Computed values

- Li14Zn12N13 (P1): DFT (r2SCAN) volume 9.5 Å³/atom